vdW-DF-cx gives monoclinic Y$_{3}$NiZn$_{2}$ (space group #10) an average DOS within approximately ±0.4 eV of the Fermi level of 0.705 states/eV per atom.
MGGAC gives O substituting for C in Ti2VCN2 (space group I4mm) (1 in 5) an average DOS within approximately ±0.4 eV of the Fermi level of 0.400 states/eV per atom, a spin polarization near the Fermi level of 22.17 %, a M$_{tot}$ per cell of 7.559 μ_B and a maximum spin magnetic moment on a single atom of 1.704 μ_B.
vdW-DF-cx predicts that cubic Ba$_{2}$MgSbO$_{6}$ (space group #225) has an average DOS within approximately ±0.4 eV of the Fermi level of 0.658 states/eV per atom.
HSE06 gives tetragonal LaMn$_{2}$Al$_{2}$C (space group #123) an average DOS within approximately ±0.4 eV of the Fermi level of 0.298 states/eV per atom, a spin polarization near the Fermi level of 12.04 % and a maximum spin magnetic moment on a single atom of 3.013 μ_B.
HISS gives rhombohedral LaYBi$_{2}$ (space group #166) an average DOS within approximately ±0.4 eV of the Fermi level of 0.084 states/eV per atom.
PBEsol predicts that trigonal CoCu (space group #156) has an average DOS within approximately ±0.4 eV of the Fermi level of 0.718 states/eV per atom, a spin polarization near the Fermi level of -50.47 % and a maximum spin magnetic moment on a single atom of 1.683 μ_B.
LDA predicts that Ca2LaGa6 (space group P-31m) has an average DOS within approximately ±0.4 eV of the Fermi level of 0.484 states/eV per atom.
HSE06 gives Sc8C5 (space group C2/m) an average DOS within approximately ±0.4 eV of the Fermi level of 0.321 states/eV per atom.
HSE06 predicts that a Cd-for-Nb substitution in hexagonal Nb$_{3}$Te$_{4}$ (space group #176) (1 in 18) has an average DOS within approximately ±0.4 eV of the Fermi level of 0.224 states/eV per atom.
LDA gives monoclinic Mg$_{2}$RhAl$_{4}$Ge$_{2}$ (space group #12) an average DOS within approximately ±0.4 eV of the Fermi level of 0.266 states/eV per atom.
PBEsol predicts that monoclinic Y$_{2}$Sc$_{3}$SiTe$_{5}$ (space group #12) has an average DOS within approximately ±0.4 eV of the Fermi level of 0.283 states/eV per atom and a Sc$_{5}$SiTe$_{5}$–Y$_{5}$SiTe$_{5}$ mixing energy (C2/m endmembers as reference) of 24.65 meV atom⁻¹.
HSE06 predicts that a neutral H interstitial in Sc2Te (space group I4/mmm) (30-atom cell) has an average DOS within approximately ±0.4 eV of the Fermi level of 0.679 states/eV per atom.
N12 gives a Sb-for-Cr substitution in tetragonal CrMnPd$_{6}$ (space group #123) (1 in 4) an average DOS within approximately ±0.4 eV of the Fermi level of 1.091 states/eV per atom, a spin polarization near the Fermi level of 27.78 %, a M$_{tot}$ per cell of 26.37 μ_B and a maximum spin magnetic moment on a single atom of 3.818 μ_B.
HSE06 predicts that Ag substituting for Sn in D019 Ti3Sn (space group P63/mmc) (16.7% Ag) (remark: doubtful: the average over energy may be far from the value at the Fermi level itself, and can even change the other way) has an average DOS within approximately ±0.4 eV of the Fermi level of 0.654 states/eV per atom.
HSE06 gives a Ge-for-vanadium substitution in cubic V$_{3}$Co (space group #223) (1 in 24) an average DOS within approximately ±0.4 eV of the Fermi level of 0.522 states/eV per atom.
N12 predicts that tetragonal Ca$_{10}$Bi$_{4}$O$_{3}$ (space group #139) has an average DOS within approximately ±0.4 eV of the Fermi level of 0.465 states/eV per atom.
HISS predicts that hexagonal MgRh$_{6}$Si$_{4}$ (space group #187) has an average DOS within approximately ±0.4 eV of the Fermi level of 0.249 states/eV per atom.
MGGAC predicts that a neutral B interstitial in SrYPt2P2 (space group P-3m1) (24-atom cell) has an average DOS within approximately ±0.4 eV of the Fermi level of 0.306 states/eV per atom.
r²SCAN predicts that a neutral Zn-site vacancy (site 1 of 2) in tetragonal Ru$_{4}$Zn$_{2}$GaGe (space group #123) (32-atom cell) has an average DOS within approximately ±0.4 eV of the Fermi level of 1.052 states/eV per atom.
PBEsol gives monoclinic VNbO$_{4}$ (space group #13) an average DOS within approximately ±0.4 eV of the Fermi level of 0.478 states/eV per atom, a spin polarization near the Fermi level of 94.70 % and a maximum spin magnetic moment on a single atom of 1.436 μ_B.
HSE06 gives a Si-for-In substitution in hexagonal Mg$_{2}$Ni$_{3}$In$_{3}$ (space group #193) (1 in 12) an average DOS within approximately ±0.4 eV of the Fermi level of 0.270 states/eV per atom.
HSE06 predicts that hexagonal La$_{2}$Pt$_{3}$Sn (space group #194) has an average DOS within approximately ±0.4 eV of the Fermi level of 0.534 states/eV per atom.
PBEsol gives a neutral Ni interstitial in rhombohedral Rh$_{2}$NiAl$_{4}$ (space group #166) (28-atom cell) an average DOS within approximately ±0.4 eV of the Fermi level of 0.335 states/eV per atom.
r²SCAN gives tetragonal Co$_{2}$AlGe (space group #123) an average DOS within approximately ±0.4 eV of the Fermi level of 0.476 states/eV per atom.